According to r²SCAN+U, tetragonal BaLa₂Cr₂O₇ (space group I4/mmm, no. 139) has an average electron effective mass of 1.00 m₀.

According to r²SCAN+U, rhombohedral CrSb₃(PO₄)₆ (space group R3, no. 146) has an average electron effective mass of 0.77 m₀.

At the r²SCAN+rVV10 level, triclinic C₈H₁₈Br₄Si₂ (space group P1̄, no. 2) shows an average electron effective mass of 0.98 m₀.

At the r²SCAN+rVV10 level, monoclinic Hg₂SnS₂Br₂ (space group P2₁/c, no. 14) shows an average electron effective mass of 0.64 m₀.